{"formula": "Ta₂Zr₂C₃N", "sg": "No. 166", "xc": "r2SCAN", "net spin moment [μB/atom]": 0.0}
{"formula": "Th₄CN₃", "sg": "No. 221", "xc": "HSEsol", "net spin moment [μB/atom]": 0.0}
{"formula": "Al₃Ti₂", "sg": "No. 12", "xc": "PBEsol", "net spin moment [μB/atom]": 0.0}
{"formula": "AlSr₃Sb₂P", "sg": "No. 64", "xc": "r²SCAN+rVV10", "net spin moment [μB/atom]": 0.0}
{"formula": "V₃In₂Cl₈", "sg": "No. 186", "xc": "r²SCAN+rVV10", "remark": "the magnetic order is undecided", "net spin moment [μB/atom]": 0.0}
{"formula": "FeSi₂₃O₄₇F", "sg": "No. 1", "xc": "r2SCAN", "remark": "the magnetic order is undecided", "net spin moment [μB/atom]": 0.1}
{"formula": "TiNb7N12", "sg": "Pmm2", "xc": "r2SCAN", "net spin moment [μB/atom]": 0.0}
{"formula": "Cr₂AlO₆", "sg": "No. 136", "xc": "r2SCAN", "net spin moment [μB/atom]": 0.3}
{"formula": "LiHoTe2", "sg": "R-3m", "xc": "r2SCAN", "remark": "4f moments left out", "net spin moment [μB/atom]": 0.0}
{"formula": "Pt₆Pd₇Hf₂", "sg": "No. 193", "xc": "r2SCAN", "net spin moment [μB/atom]": 0.0}
{"formula": "In₄CdAs₄Te", "sg": "No. 12", "xc": "r²SCAN+rVV10", "net spin moment [μB/atom]": 0.0}
{"formula": "H₃P₇O₉", "sg": "No. 2", "xc": "r2SCAN", "net spin moment [μB/atom]": 0.0}
{"formula": "CsIr4Ga3", "sg": "P4/mmm", "xc": "r²SCAN+rVV10", "remark": "the magnetic order is undecided", "net spin moment [μB/atom]": 0.2}
{"formula": "Li2GaC3", "sg": "P-3m1", "xc": "r²SCAN+rVV10", "net spin moment [μB/atom]": 0.0}
{"formula": "NbSi", "sg": "No. 63", "xc": "r2SCAN", "net spin moment [μB/atom]": 0.0}
{"formula": "D024 Pd₃Ti", "xc": "r2SCAN", "net spin moment [μB/atom]": 0.0}
{"formula": "GdBi7MnGe7Te20", "sg": "Cm", "xc": "r²SCAN+rVV10", "remark": "the magnetic order is undecided", "net spin moment [μB/atom]": 0.3}
{"formula": "K2SnMo2O8", "sg": "R3m", "xc": "HSE06", "net spin moment [μB/atom]": 0.0}
{"formula": "Hg₂Ba₂NaCsSe₂S₂F₂", "sg": "No. 12", "xc": "r²SCAN+rVV10", "net spin moment [μB/atom]": 0.0}
{"formula": "Hf₇N₈", "sg": "No. 225", "xc": "r2SCAN", "net spin moment [μB/atom]": 0.0}
{"formula": "Zn₂Cd₃Mg₇As₈", "sg": "No. 25", "xc": "r2SCAN", "net spin moment [μB/atom]": 0.0}
{"formula": "PbTa2S4", "sg": "Pmc21", "xc": "r2SCAN", "net spin moment [μB/atom]": 0.0}
{"formula": "Sn₃CuRh₂Zr₃", "sg": "No. 44", "xc": "r2SCAN", "net spin moment [μB/atom]": 0.0}
{"formula": "BiHoBa₂O₆", "sg": "No. 148", "xc": "r2SCAN", "remark": "4f moments left out", "net spin moment [μB/atom]": 0.0}
{"formula": "BiAs3O6", "sg": "Pnma", "xc": "r²SCAN+rVV10", "net spin moment [μB/atom]": 0.0}
{"formula": "Mo₇Ni₅O₂₆", "sg": "No. 3", "xc": "r²SCANh", "net spin moment [μB/atom]": 0.0}
{"formula": "NiAgO₂", "sg": "No. 62", "xc": "r2SCAN", "net spin moment [μB/atom]": 0.0}
{"formula": "TiZr₂GeO₈", "sg": "No. 82", "xc": "r2SCAN", "net spin moment [μB/atom]": 0.0}
{"formula": "Al₂₅Cu₆Co₂₁Ge₂", "sg": "No. 65", "xc": "r2SCAN", "remark": "the magnetic order is undecided", "net spin moment [μB/atom]": 0.0}
{"formula": "TiHf₈ScN₁₂", "sg": "No. 12", "xc": "r2SCAN", "net spin moment [μB/atom]": 0.0}
{"formula": "ScPb₅KO₁₂", "sg": "No. 62", "xc": "r²SCAN+rVV10", "net spin moment [μB/atom]": 0.0}
{"formula": "Mo₉O₂₃F₈", "sg": "No. 1", "xc": "r²SCAN+U+rVV10", "net spin moment [μB/atom]": 0.0}